First-principles data

When BiPO4 (monoclinic, P21/c) is measured, the formation enthalpy is -1173 kJ/mol. When BiPO4 (P21/m) is calculated with r2SCAN+D4, the formation energy is -2.14 eV per atom.
We ran DFT-r2SCAN on rhombohedral ZrTa2Be2C4 (R-3m, rhombohedral) and found that its formation energy is -0.61 eV per atom.
We ran rev-vdW-DF2 on monoclinic TiNb2WO10 (P2_1/m, monoclinic) and found that its formation energy is -2.70 eV per atom.
We ran DFT-r2SCAN on orthorhombic Sc2IF5 (Cmmm, orthorhombic) and found that its formation energy is -3.77 eV per atom.
We ran r2SCAN+U+rVV10 on rhombohedral TiGeO3 (R-3, rhombohedral) and found that its formation energy is -2.45 eV per atom.
When orthorhombic LuMgAlSe4 (Imma, orthorhombic) is calculated with r2SCANh, the formation energy is -1.54 eV per atom.
We ran DFT-r2SCAN on Rb2ScInSe4 (R-3m) and found that its formation energy is -1.44 eV per atom.
We ran DFT-r2SCAN on orthorhombic Tl2Ta4O11 (C222_1, orthorhombic) and found that its formation energy is -2.71 eV per atom.